## orthorhombic La$_{2}$O$_{2}$(CO$_{3}$) (lanthanum oxycarbonate) in Cmcm, #63, (110) surface
DFT-r2SCAN results
surface energy: 0.55 J/m²

## SiC in R-3
DFT-r2SCAN results
energy of formation: 0.12 eV per atom
measured: SiC (phase not stated): formation enthalpy = -15 kcal/mol (298 K)